First-principles data

Compound & Symmetry & System & Method & Remark & γ_surf [J/m²] \\
\hline
ScYAs & P4/nmm, #129 & (101) facet, 3.6 Å slab & DFT (PBEsol) & - & 1.27 \\
Zn3Mg2S5 & I-4m2, #119 & (100) facet, 5.8 Å slab & DFT (PBEsol) & - & 0.60 \\
Pt4Rh4Mo & I4/mmm, #139 & (100) facet, 8.2 Å slab & r2SCAN+D3(BJ) & doubtful: it includes the strain energy of another functional's geometry & 3.07 \\
Ni4PdCo2 & R-3m, #166 & (11-20) facet, 6.3 Å slab & r2SCAN+rVV10 & doubtful: it includes the strain energy of another functional's geometry & 2.44 \\
Pt2Ni2Cu5Al & C2 & (100) surface, 4.2 Å film & r2SCAN+rVV10 & doubtful: it includes the strain energy of another functional's geometry & 1.94 \\
In3NiPd & P-3m1, #164 & (10-10) facet, 11.5 Å slab & HISS & doubtful: it includes the strain energy of another functional's geometry & 1.34 \\
Al3CuNi & R3m, #160 & (11-20) facet, 5.5 Å slab & SevenNet-0 (machine-learned potential) & - & 1.20 \\
MnCaSb2 & P4/nmm, #129 & (101) facet, 11.9 Å slab & optB86b-vdW & not the ground state; doubtful: it includes the strain energy of another functional's geometry & 0.78 \\
Ta3C2 & R-3c, #167 & (10-11) facet, 6.7 Å slab & PET-OMAD-S (machine-learned potential) & - & 3.52 \\
Pd5Au & C2/m & (010) surface, 12.4 Å film & EAM (force field) & - & 1.67 \\
HNiOCl & R3m, #160 & (010) facet, 8.1 Å slab & DFT (r2SCAN) & - & 0.44 \\
InAlBP3 & P3m1 & (11-20) surface, 3.7 Å film & DFT-LDA & doubtful: it includes the strain energy of another functional's geometry & 0.51 \\
MgSbSe2I & C2/m & (010) surface, 6.1 Å film & MACE-MPA-0 (machine-learned potential) & - & 0.39 \\
TlHfSe2Cl & P21/m & (001) surface, 8.5 Å film & DFT (PBEsol) & - & 0.08 \\
Fe5Si & Cmmm, #65 & (010) facet, 11.8 Å slab & HSEsol & doubtful: it includes the strain energy of another functional's geometry & 2.87 \\
Mo2W2Ta3 & P-1, #2 & (001) facet, 11.9 Å slab & EAM (force field) & - & 2.68 \\
AlRu2Ta3 & P4/mmm, #123 & (110) facet, 4.2 Å slab & DFT (r2SCAN) & - & 2.35 \\
Al4NiLaGe2 & R-3m, #166 & (10-10) facet, 5.9 Å slab & MS0 & doubtful: it includes the strain energy of another functional's geometry & 1.44 \\
Ag2Te2Se & C2/m, #12 & (100) facet, 13.8 Å slab & DFT (PBEsol) & - & 0.40 \\
Ga2NiBa & Cmcm, #63 & (001) facet, 14.1 Å slab & DFT (r2SCAN) & - & 0.88 \\
Al5Ru6P & Immm, #71 & (001) facet, 12.5 Å slab & r2SCAN+D3(BJ)-ATM & doubtful: it includes the strain energy of another functional's geometry & 2.72 \\
Sr5N2Se2 & C2/m & (100) surface, 11.5 Å film & MACE-MPA-0 (machine-learned potential) & - & 0.34 \\
Zn4Ag & Immm, #71 & (110) facet, 9.2 Å slab & WC & doubtful: it includes the strain energy of another functional's geometry & 0.64 \\
Hg3SnSe4 & Pmn21, #31 & (010) facet, 15.0 Å slab & rev-vdW-DF2 & doubtful: it includes the strain energy of another functional's geometry & 0.18 \\
Fe2ZnAl & I-4m2 & (100) surface, 7.2 Å film & DFT (PBEsol) & - & 2.12 \\
Hf4AuGeN2 & P-6m2 & (11-20) surface, 8.0 Å film & r2SCAN+SOC & doubtful: it includes the strain energy of another functional's geometry & 1.87 \\
BaSiF6 & Fm-3m, #225 & (110) facet, 12.1 Å slab & r2SCAN+D4+SOC & - & 0.55 \\
Al4Ru5Ti & P4/mmm, #123 & (110) facet, 8.5 Å slab & DFT (PBEsol) & - & 2.58 \\
Ni2CoV3Si3 & P3m1, #156 & (11-20) facet, 5.6 Å slab & DFT (PBEsol) & - & 1.74 \\
Ni8Nb & I4/mmm, #139 & (100) facet, 7.5 Å slab & DFT (r2SCAN) & doubtful & 2.52 \\
Ga2NbTa2 & P4/mbm, #127 & (100) facet, 3.4 Å slab & DFT-LDA & doubtful: it includes the strain energy of another functional's geometry & 2.78 \\
LaRu2Ge2 & I4/mmm & (100) surface, 6.4 Å film & WC & doubtful: it includes the strain energy of another functional's geometry & 2.02 \\